Computed values

formula	symmetry	case	theory	remark	D(E) averaged from about 0.4 eV below to about 0.4 eV above E$_F$ [states/eV per atom]
HfMg$_2$Sc$_3$	P4/mmm	-	r2SCAN	-	0.981
Nb6SnSe8	P-3	Br substituting for Se (6-fold site), 1 in 16	PBEsol	doubtful: the average over energy may be far from the value at the Fermi level itself, and can even change the other way	0.362